Simulation summary

Task: estimate the DFT (r2SCAN) result for Hf2ZrSiC4 [P3m1].
Answer: directionally averaged hole effective mass (harmonic mean) 0.935 m_e

Task: estimate the DFT-PBEsol result for K₄Ta₃BiO₁₂ [Im-3m].
Answer: formation energy -2.4 eV per atom